Calculated properties

- NbW2B4 (#71): DFT (r2SCAN) magnetization M 0.0 μB/atom
- Dy2V2O7 (Fd-3m): hybrid DFT (HSE06) (remark: 4f moments left out) magnetization M 0.2 μB/atom